DFT results

Q: What does HSE06 on r2SCAN geometries give for an O atom (neighbours Zn at 1.91 Å (which has 4 O), Zn at 1.92 Å (4 O), Zn at 1.99 Å (4 O), Zn at 2.05 Å (4 O); 3.51 Å from the defect) at an O vacancy holding one H (charge +1; as H on metal; the missing O was bonded to 1 Ga and 3 Zn; nearest metals Ga at 1.8 Å, Zn at 2.0 Å, Zn at 2.3 Å, Zn at 3.1 Å and Ga at 3.4 Å) in amorphous gallium zinc oxide with an atomic Ga:Zn ratio of 1:2 (remark: such values missed their lab check; a learned potential made the glass; includes a lasting rearrangement of the glass)?
A: The ¹⁷O quadrupolar coupling constant C_Q is 1.85 MHz and the ηQ is 0.75.